Calculated properties

the reaction CH3C(O)O* → CH2C(O)O* + H* on Ir(211) by RPBE//rev-vdW-DF2 (remark: not checked against measurements) => ΔrE for separately adsorbed species 0.85 eV